{"formula": "4-layer GaS in the AbbA-BccB-AbbA-BaaB stacking order", "case": "sites lettered from the bottom, anions in capitals", "xc": "rev-vdW-DF2 with spin-orbit coupling", "remark": "not checked against measurements", "calculated E_g [eV]": 1.75}
{"formula": "cubic rocksalt (B1) ZnO with lithium and gallium substituting 25% and 25% of the cations, respectively", "case": "stress-free, one quasi-random Zn24Li12Ga12O48 cell", "xc": "HSE06 on r²SCAN+rVV10 geometries", "remark": "this method missed its lab check", "calculated E_g (counting any defect levels) [eV]": 3.53}